Formula & Symmetry & Case & Theory & Remark & Result \\
\hline
MgInAlO4 & R3m & +1% uniaxial strain along [0001] & r²SCAN & - & unit-cell edge length a 3.271 angstrom; lattice parameter c 25.36 angstrom; density ρ 4.879 g/cm^3; average nearest-neighbour interatomic distance 1.945 angstrom; d_min(Al–first shell) 1.864 angstrom; longest Al–neighbour distance in the first coordination sphere 1.889 angstrom \\
Nb2ZnC & P63/mmc & +2% biaxial strain in the (10-10) plane, other dimensions held & HSE06 & without LO-TO splitting & maximum zone-center phonon frequency (no LO-TO splitting) 666 1/cm \\
Nb1 Sc4 Si4 V3 & No. 121 & - & r²SCAN & - & unit-cell edge length a 5.320 angstrom; lattice parameter c 14.49 angstrom; density ρ 4.356 g/cm^3; average nearest-neighbour interatomic distance 2.631 angstrom \\
B2 P1 Sb1 & No. 160 & - & PBEsol & without LO-TO splitting & maximum zone-center phonon frequency (no LO-TO splitting) 779 1/cm \\
vanadium(V) oxide arsenate & No. 129 & at the lattice parameters of VPO5 & rVV10 & - & computed band gap 1.60 eV \\
Li3SbS4 & P-43m & +1% biaxial strain in the (001) plane & r²SCAN & - & E_strain 0.539 meV atom⁻¹; ⟨σ∥⟩ (tension positive) 0.392 GPa \\
S6 Sn2 Zr1 & No. 148 & - & LDA & - & min. optical phonon freq. at Γ (imag. as negative) -37.76 1/cm \\
Be1 Se1 Te1 Zn1 & No. 25 & under uniaxial strain of +2.4% in the [001] direction & SCAN & - & E_strain 2.559 meV atom⁻¹; uniaxial stress (tension positive) 1.695 GPa \\
P1 Rb1 Zn1 & No. 129 & - & PBEsol & doubtful: the gap is so narrow that the bands may be crossed or inverted & computed band gap 0.12 eV \\
ordered Rb0.5K0.5AuSe & No. 164 & - & PBEsol & - & formation enthalpy -0.64 eV per atom \\
Au1 Ga1 Sr1 Zn2 & No. 107 & - & PBEsol & - & bulk modulus B0 69 GPa \\
Mo2 V1 Zr2 & No. 166 & - & PBEsol+DMFT & - & highest long-lived on-site d-electron moment in the paramagnetic (PM) phase 0.373 μB; largest instantaneous d-shell magnetic moment 1.967 μB; effective mass enhancement 1.158 \\
Br2 Cl4 Cs2 Hf1 & No. 12 & - & PBEsol & without LO-TO splitting & maximum zone-center phonon frequency (no LO-TO splitting) 304 1/cm \\
Ba2 Cu3 S5 & No. 65 & +2% equibiaxial strain in (001) & PBEsol & - & volume 23.7 Å^3/atom \\
Al1 Ni4 Zn1 Zr2 & No. 164 & - & AM05 & - & formation enthalpy -0.53 eV per atom \\
LiSrP & P-6m2 & -1.2% biaxial strain in the (11-20) plane & HSE06 & - & volume 21.9 Å^3/atom \\